Calculated properties

triclinic In7IrSe20(010) [P1] by r2SCAN+rVV10 -> surface formation energy 0.17 J/m2